## cubic Y2O3 [Ia-3], N on O's site, charge +2, spin 1/2, about C1 symmetry, nucleus: N with 1 O at 1.38 Å and 3 Y at 2.30 to 2.58 Å, part of the defect and with the most spin
PBEsol on HSE06 geometries results
¹⁴N Fermi contact hyperfine constant: 13.0 MHz
axial part b of the ¹⁴N hyperfine interaction (A∥ = a_iso + 2b): 30.9 MHz
¹⁴N nuclear quadrupole coupling constant: -6.95 MHz
site spin magnetisation (Voronoi-cell integration): 0.645 electrons

## adsorbate-free β-Si3N4(0001), O atom (bonded to O, and to Si of the surface) of intact adsorbed O2, coverage 0.67 × 10¹⁴ cm⁻²
r2SCAN on r2SCAN+rVV10 geometries results
remark: the surface is metastable, as it has a lower form; at best metastable, as a reacted form is lower
net Bader charge of the oxygen atom in the ground state: -0.81 e

## TiN (100), bare, reaction [C6H4N3]* + MoO2Cl2 → Cl* + [C6H4N3]MoO2Cl* at a full inhibitor layer of benzotriazole (bound by benzotriazole → C6H4N3* + ½ H2; 5.0 per nm²), less one molecule per cell,, 1.78 nm² periodic slab model
r2SCAN+rVV10 results
remark: not checked against measurements
energy change of reaction from isolated reactants to adsorbed products: -0.49 eV

## platinum (Pt) [No. 225], adsorbed atomic S on the (111) surface, unreconstructed stepped (557) surface with 13.6 Å wide terraces and close-packed A-type steps ({100}-type microfacets), one S every 8.3 Å along the step direction
GGA-PBEsol results
remark: not checked against measurements
step binding energy (most stable step site vs. most stable terrace site, positive if the step is favored): 0.15 eV
change in step formation energy per unit length when S moves from a terrace site to a step site: -18 meV/Å
dilute-limit Boltzmann estimate of log10(best step site occupancy/best terrace site occupancy) at 25 °C: 2.6
dilute-limit Boltzmann estimate of log10(best step site occupancy/best terrace site occupancy) at 200 °C: 1.6
dilute-limit Boltzmann estimate of log10(best step site occupancy/best terrace site occupancy) at 400 °C: 1.1

## solid AlF3 [R-3c], etch reaction AlF3(s) + 3 HBr(g) → AlBr3(g) + 3 HF(g)
RPBE//r2SCAN+rVV10 results
remark: only r2SCAN+rVV10 has a lab check's verdict
overall reaction energy, normalized per atom removed: 2.40 eV

## gaseous IrF2(OH), name: difluoro(hydroxo)iridium
r2SCAN-D4//ωB97X-D3(BJ) results
remark: not checked against measurements
IP_vert: 10.17 eV
IP_ad: 9.56 eV
vertical electron affinity: 1.88 eV
electron affinity E(optimized neutral) − E(optimized anion): 2.32 eV
anion vertical electron detachment energy (VEDE): 2.73 eV

## low-density a-InGaZnO4 model with ρ = 5.53 g·cm⁻³, In atom (neighbours O at 2.03, 2.05, 2.07 and 2.13 Å; nearest metal Zn at 3.11 Å; 2.36 Å from the defect) at an O vacancy (charge +2; the missing O was bonded to 2 In and 1 Ga; nearest metals In at 2.4 Å, In at 2.5 Å, Ga at 2.9 Å, Ga at 3.0 Å and Zn at 3.1 Å)
r²SCAN results
remark: such values missed their lab check, which had only other elements; a learned potential made the glass
indium-115 quadrupolar coupling C_Q: -315 MHz
quadrupole asymmetry parameter η: 0.57

## amorphous In-Ga-Zn oxide (In:Ga:Zn = 4:2:3), O atom (bonded to 1 Ga and 2 Zn at 1.83 to 2.00 Å), defect-free, quenched sample 5
LAK on r2SCAN geometries results
remark: such values missed their lab check; a learned potential made the glass
¹⁷O quadrupolar coupling constant C_Q: 3.92 MHz

## Pt(MeCp)Me3 adsorbed on bare Ge(100), with buckled dimers (p(2×2)), non-dissociative adsorption, θ = 0.78 nm⁻²
HSE06-D3//r2SCAN+rVV10 results
remark: the same calculation in r2SCAN+rVV10 missed its lab check; partly dissociated, with a bond stretched by over 18%; at best metastable, as a reacted form is lower in r2SCAN+rVV10
adsorbate binding energy E_b (more negative = stronger binding): -1.78 eV

## a-Al2O3 functionalized with OH at 7.2 groups/nm², surface O atom (bonded to 3 Al; accepting an H bond from O; 2.9 Å below the adsorbate-free surface's top heavy atom) beside intact adsorbed SiMeCl3, coverage 0.90 × 10¹⁴ cm⁻²
r2SCAN ΔSCF on r2SCAN+rVV10 geometries results
remark: its lab check passed, but had no case like this; one small patch, and a learned potential made the glass; the surface is metastable, as it has a lower form; at best metastable, as a reacted form is lower; a bond of the surface opens
O 1s binding energy (referenced to the vacuum level of the adsorbate-free surface, calibrated to one measured line): 535.97 eV
E_B(O 1s) − E_B(substrate O 1s): -0.06 eV
initial-state term of ΔE_B(O 1s) relative to the substrate line: -0.12 eV
final-state (screening) contribution to the O 1s binding energy shift from the substrate line: 0.06 eV

## 2H-aluminum nitride, zinc-for-aluminum substitution, charge -1, atom: Al with 4 N at 1.84 to 1.91 Å, 3.1 Å from the defect
PBEsol ΔSCF on r2SCAN geometries results
remark: such values missed their lab check, which had only other elements
change in aluminum 2p binding energy from its perfect-crystal value: -0.62 eV

## a 4-atom Au cluster on graphene, lowest form found, unreacted with the surface
rev-vdW-DF2 results
remark: the same calculation in r2SCAN+rVV10 missed its lab check
energy gain per atom on clustering of isolated adatoms (positive if clustering is favorable): 1.47 eV
adatom detachment energy (one atom, final state an isolated adatom): 2.38 eV
per-atom energy with the bulk metal as zero: 1.52 eV
E_bind per atom, free-atom reference (positive = stable): 1.85 eV
E_2 + E_2 − E_N (adsorbed clusters, N the total number of atoms): 1.07 eV

## 4H-silicon carbide [No. 186], gallium-for-silicon substitution, Si(h) site, total magnetization 1 μ_B (q = 0) and 0 μ_B (q = -1)
HISS results
mass-weighted structural difference ΔQ = (Σ m_i ΔR_i²)^½ between charge states 0 and -1: 1.19 amu^½ Å
maximum ionic displacement between the 0 and -1 charge states: 0.11 Å

## bixbyite In2O3 [Ia-3], C on O's site next to F on O's site, in its lowest form at each charge
r²SCAN results
remark: not checked against measurements
relaxation volume (charge state -1, electron reservoir at the VBM): 10.4 Å^3
trace of the relaxation volume tensor for q = -1, E_F at the CBM: 5.0 Å^3
lower bound over defect orientations of the formation energy change per unit tensile biaxial strain in the (001) plane, charge -1, Fermi level at VBM: -119 meV/%
biaxial strain coefficient of the defect formation energy ((001) plane, tensile positive), highest value over all orientations, charge state -1, Fermi energy at the valence-band edge: -99 meV/%
strain derivative of the defect formation energy for uniaxial stress along [110] (tensile strain positive), charge state -1, E_F at the VBM, minimum over defect orientations: -48 meV/%
max. dE_f/dε over orientations (uniaxial stress ∥ [110], tensile ε > 0, q = -1, E_F = E_VBM): -19 meV/%

## amorphous InGaZnO_x (In/Ga/Zn molar ratio 1/4/1), Ga atom (bonded to 4 O at 1.84 to 1.89 Å) (the higher in coupling of 2 such), pristine structure from quench run 2
HSE06 on r2SCAN geometries results
remark: such values missed their lab check; a learned potential made the glass
⁷¹Ga quadrupolar coupling constant C_Q: -15.7 MHz

## the (110) surface of non-polar orthorhombic (Pbcn) Hf0.5Zr0.5O2, with water at a chemical potential of -1.0 eV from a free molecule's energy at 0 K, lowest termination found
r2SCAN+rVV10 results
remark: not checked against measurements
surface energy: 1.75 J/m²
water coverage: 0 H2O per nm²

## gas-phase dissociation Mo(CO)2(CNMe)⁻ → Mo(CO)2 + CNMe⁻ (as loosely held pieces), CNMe: methyl isocyanide
ωB97M-V//ωB97X-D3(BJ) results
remark: not checked against measurements; a ground state's spin is unsure
dissociation energy (T = 0 K): 3.31 eV

## gaseous MoO2(NEtMe), name: (ethylmethylamido)dioxomolybdenum
ωB97M-V//ωB97X-D3(BJ) results
Mo 4d AO contribution to the ionized MO (vertical ionization): 60 %
Mo 5s AO contribution to the ionized MO (vertical ionization): 18 %
O 2p AO contribution to the ionized MO (vertical ionization): 16 %
share of the vertical-ionization hole orbital not accounted for by the isolated atoms' occupied shells: 4 %
rms radius of the hole orbital for vertical ionization: 1.4 Å

## the reaction Mo(NH2)F2* → MoF2* + NH2* on Mo/N-terminated β-Mo2N(001)
r2SCAN+rVV10//rev-vdW-DF2 results
remark: the same calculation in rev-vdW-DF2 missed its lab check
E_a from the adsorbed reactant: 0.88 eV

## a free-standing (101) film of 7 cation layers cut from polar orthorhombic (Pca21) HfO2, polar axis c, bare
r2SCAN+rVV10 results
remark: not checked against measurements; it may have no barrier to the lower form; only metastable
mean QTAIM charge of the cations in cation plane 7 from the surface at the positive end of the polarization: 2.59 e

## initially clean (10-10) facet of wurtzite-phase ZnO with HF adsorbed to an areal density of 3.0 × 10¹⁴ cm⁻², in-plane supercell area: 1.34 nm2
r2SCAN+rVV10 results
mean Bader charge per added hydrogen atom bonded to 1 O: 0.66 e
mean H-O bond length for added hydrogen bonded to 1 O: 1.005 Å

## amorphous indium gallium oxide (In:Ga = 1:1 in atomic ratio) with interstitial hydrogen, electron chemical potential at the CBM, ½H2 as the reservoir
HISS results
remark: a learned potential made the glass; not checked against measurements
standard deviation among samples of the formation energy at the energetically most favorable site, charge +1: 0.15 eV
standard deviation across samples of the formation energy at the most stable site in charge state -1 (hydride only for charge -1): 0.16 eV

## F-loss channel forming BiO⁻ in DEA to gaseous BiOF
PBE0-D3(BJ)//ωB97X-D3(BJ) results
remark: not checked against measurements
minimum energy thermochemically required for the reaction at 0 K: 2.49 eV

## adsorbate-free Cu(111) surface, ordered monolayer of the carboxylic acid C13H23F3O2 (R-COOH → RCOO* + ½ H2, R = 12,12,12-trifluorododecyl), Γ = 3.64 molecules nm⁻², 1/cell
rev-vdW-DF2 results
remark: this kind of calculation missed its lab check
height of the monolayer's topmost atom above that of the uncoated surface, excluding hydrogen atoms: 14.3 Å

## a shorted capacitor of tetragonal (P4mm) KNbO3 (001) between LaO-ended LaNiO3(001) electrodes, 17 cation planes thick, ending in NbO2, cubic perovskite LaNiO3 strained to fit the film, abrupt single-domain model
r2SCAN+rVV10 results
remark: the same calculation in HSE06 missed its lab check; sensitive to the k-mesh; carriers spilled into the film in r2SCAN+rVV10, so barriers and fields reflect a pinned band edge, not the interface; rough, as the potential in the film isn't linear
n-type SBH (polarization away from the interface): -0.34 eV
electron SBH at the interface on the head side of the polarization vector: -0.36 eV
Φ_p (P pointing away from the interface): 2.31 eV
hole SBH at the interface on the head side of the polarization vector: 2.33 eV

## clean (110) surface of W, reaction SiH4 → SiH3* + H* (dissociative adsorption), 1.13 nm² simulation cell
rev-vdW-DF2//r2SCAN+rVV10 results
remark: r2SCAN+rVV10 missed its lab check on barriers
activation energy from the adsorbed state: 0.02 eV
saddle-point energy relative to the separated reactants: -2.63 eV
energy barrier of the reverse step: 0.36 eV

## the gas-phase silylation Ir(acac)(CO)2 + SiH4 → Ir(SiH3)(CO)2 + Hacac, Hacac: acetylacetone (enol), acac: acetylacetonate
ωB97M-V//ωB97X-D3(BJ) results
remark: not checked against measurements
Δ_rH(298 K): 133.5 kJ mol⁻¹
free enthalpy of reaction Δ_rG at 100 °C and 1 bar: 109.1 kJ mol⁻¹
free enthalpy of reaction Δ_rG at 200 °C and 1 bar: 102.5 kJ mol⁻¹
free enthalpy of reaction Δ_rG at 300 °C and 1 bar: 95.8 kJ mol⁻¹
free enthalpy of reaction Δ_rG at 400 °C and 1 bar: 89.2 kJ mol⁻¹

## Si(100)-(2×1):H with one H per dimer Si, ordered monolayer of the alkene C14H25F3 (Si-H* + R-CH=CH2 → Si-CH2CH2R*, R = 12,12,12-trifluorododecyl), Γ = 3.38 molecules nm⁻², 2/cell
optB88-vdW on rev-vdW-DF2 geometries results
remark: not checked against measurements
average reaction energy per adsorbate (uncoated surface and gas as reference, negative = favourable): -2.81 eV

## MgCu2-type LuAl2, (001)-oriented single crystal, current in the (001) plane at 90° to [110], completely diffuse boundary scattering at the surfaces
r2SCAN + a Boltzmann size-effect model results
remark: not checked against measurements; its bulk resistivity comes from a calculation that missed its lab check
thin-film resistivity at 295 K and 5 nm thickness: 33.0 micro-ohm cm
thin-film resistivity at 295 K and 10 nm thickness: 27.0 micro-ohm cm
thin-film resistivity at 295 K and 20 nm thickness: 23.7 micro-ohm cm

## hydroxylated monoclinic ZrO2(-111) facet bearing 4.5 bridging OH groups per square nanometer, reaction O-[C3H9Si]* + HfCl4 → O-HfCl3* + [C3H9Si]Cl at a full inhibitor layer of (dimethylamino)trimethylsilane (bound by SiMe3(NMe2) + H* → SiC3H9* + C2H7N; 3.0 per nm²), 1.33 nm² periodic slab model
HSE06-D3(BJ)//r2SCAN+rVV10 results
remark: not checked against measurements; the top may be a constrained point on the way into the layer
E_TS − E(separated reactants): 0.32 eV

## *CH2CHCH2 → *CH2CCH2 + *H on theta-CuAl2(001) (Al-terminated)
harmonic transition-state theory on optB88-vdW//rev-vdW-DF2 results
remark: the same calculation in rev-vdW-DF2 missed its lab check on barriers
log10(k_f/s⁻¹) at 200 °C: -0.2
log10(k_f/s⁻¹) at 300 °C: 2.2
log10(k_f/s⁻¹) at 400 °C: 3.9
log10(k_rev/s⁻¹) at 300 °C, per site at unit coverages: 3.9

## Ga2O3 with an amorphous structure, O atom (neighbours Ga at 1.88 Å (which has 4 O), Ga at 1.91 Å (5 O), Ga at 2.01 Å (5 O); 2.56 Å from the defect) at an O vacancy (charge +1; the missing O was bonded to 3 Ga; nearest metals Ga at 1.7 Å, Ga at 2.0 Å, Ga at 2.8 Å, Ga at 3.1 Å and Ga at 3.4 Å)
HSE06 on r2SCAN geometries results
remark: a learned potential made the glass; it may ionize in a larger cell; this form is never the stable one in HSE06
local s spin magnetization inside the PAW sphere: 0.023 electrons
p component of the local spin magnetization in the PAW sphere: 0.051 electrons